Formula; Space group; System; Functional; Remark; Result
Zr3MnPd4; P4/mmm; on the lattice of Ti3MnPd4; MS-PBEl; -; density of states within about 0.2 eV of the Fermi level 0.520 states/eV per atom
CuFe2Se4; C2/m; -; PBEsol+SOC; doubtful: the result may owe much to the strain of another method's geometry; "density of states within about 0.2 eV of the Fermi level 1.022 states/eV per atom; largest spin moment on one atom 2.062 μB"